First-principles data

Compound; Symmetry; Case; Functional; Remark; Result
In4NiPd3Sr4; No. 6; -; r²SCAN; -; volume 24.5 Å³/atom
Cu2NiSi(100) slab; No. 119; 3.6 Å thick film; HSE; -; work function 4.37 eV
IrPt(001) slab; No. 141; 15.5 Å thick film; optPBE-vdW; -; work function 5.84 eV
Ag2CuIn4(100) slab; No. 12; 11.9 Å thick film; HSE03; doubtful; work function 3.84 eV